First-principles data

## cubic perovskite RbGeBr3
HSE results
theoretical minimum direct energy gap: 0.87 eV

## PdMgCsF5 [Imma]
r²SCAN+rVV10 results
atomic volume: 15.7 Å³ per atom

## Rh2Al2Si [P-3m1]
r²SCAN results
atomic volume: 14.8 Å³ per atom

## half-Heusler RuHfSb
GGA-PBE results
net magnetization: 0.00 μB per atom

## TlNiCl3 [P63/mmc]
r²SCAN+rVV10 results
elastic shear modulus: 7.3 GPa
Young's modulus: 20 GPa

## CdCoLa4 [F-43m]
r²SCAN results
theoretical bandgap: 0.00 eV

## HfFe3Ba4O12 [Cm]
HSE results
net magnetization: 0.00 μB per atom

## PbRbF3 [R3c]
HSE results
net magnetization: 0.00 μB per atom

## BeOsSi [P4/nmm]
r²SCAN results
E_f: -0.34 eV/atom

## LiNi2CuB2 [P6222]
r²SCAN results
crystallographic density D_x: 5.98 g/cm^3
energy above the lowest-energy combination of other phases: -4 meV atom⁻¹
cohesive energy (E_coh): 4.81 eV/atom
density of states at the Fermi energy: 0.18 per eV per atom

## SrB2O4 [Aea2]
r²SCAN+rVV10 results
net magnetization: 0.00 μB per atom

## ZnBe3Sc2 [P6_3/mmc]
r²SCAN results
bulk modulus K: 94 GPa

## MgFeInS4 [P3m1]
r²SCAN results
stabilization energy of the most stable spin configuration found, collinear or not, relative to the trial's own configuration: 35.8 meV per magnetic atom
energy gain of noncollinear order at fixed geometry: 33.1 meV per magnetic atom
angle between the nearest non-collinear spins: 120 deg
stabilisation energy of non-collinear magnetic order with respect to the lowest-energy collinear order: 24.1 meV per magnetic atom
noncoplanar energy gain ΔE vs. the lowest collinear or coplanar spin arrangement: 0.0 meV per magnetic atom
energy gain of the most stable spin configuration, collinear or otherwise, over ferromagnetic alignment: 332 meV per magnetic atom

## Ti3Pt5 [Ibam]
GGA-PBE results
E_f: -0.95 eV/atom

## TlCl2 [P4_2/mnm]
r²SCAN results
crystallographic density D_x: 4.96 g/cm^3
energy above the lowest-energy combination of other phases: 144 meV atom⁻¹
cohesive energy (E_coh): 2.42 eV/atom
density of states at the Fermi energy: 0.59 per eV per atom
observed: TlCl2 (scheelite type, I41/a): density 4.64 g/cm³

## LiSrAs [P-6m2]
r²SCAN results
theoretical bandgap: 1.47 eV

## CrBrCl [Pmn2_1]
r²SCAN results
crystallographic density D_x: 3.61 g/cm^3
energy above the lowest-energy combination of other phases: 16 meV atom⁻¹
cohesive energy (E_coh): 3.23 eV/atom

## BiAgSr [P6_3/mmc]
r²SCAN+rVV10 results
crystallographic density D_x: 7.58 g/cm^3
energy above the lowest-energy combination of other phases: -33 meV atom⁻¹
cohesive energy (E_coh): 3.27 eV/atom
density of states at the Fermi energy: 0.01 per eV per atom

## AuPdCs2O4 [Amm2]
r²SCAN results
atomic volume: 24.4 Å³ per atom

## Co2Li3H9 [P-3m1]
r²SCAN results
net magnetization: 0.00 μB per atom

## BiAgOTe [P4/nmm]
r²SCAN+rVV10 results
crystallographic density D_x: 9.16 g/cm^3
cohesive energy (E_coh): 3.42 eV/atom

## GeTa2Te4 [P2_1/c]
r²SCAN results
crystallographic density D_x: 8.04 g/cm^3
energy above the lowest-energy combination of other phases: -64 meV atom⁻¹
cohesive energy (E_coh): 4.55 eV/atom
density of states at the Fermi energy: 0.03 per eV per atom

## TcNiO3 [R3c]
HSE results
net magnetization: 0.00 μB per atom

## FeScSi [Pnma]
r²SCAN results
largest atom-resolved magnetic moment: 2.43 Bohr magnetons
saturation magnetic polarisation J_s: 0.00 T
absolute spin polarisation at the Fermi level: 0.0 %
energy by which FM order is favored over the best competing order: -38 meV per magnetic atom